Compound & Symmetry & System & Method & Result \\
\hline
trigonal Ga$_{2}$Mn$_{2}$Si & P-3m1, #164 & - & PBEsol+DMFT & largest paramagnetic-state d-shell local moment at long times 1.701 μ_B; largest unscreened (instantaneous) d-shell local moment 2.489 μ_B; quasiparticle mass renormalization 3.730 \\
monoclinic VMo$_{2}$Se$_{5}$Te & Cm, #8 & 2D sheet, number of layers: 2 & LDA & density of states N(E) averaged over approximately E$_{F}$ ± 0.2 eV 0.356 states/eV per atom; degree of spin polarisation around E$_{F}$ -12.18 %; highest spin magnetic moment among all atomic sites 0.737 μ_B \\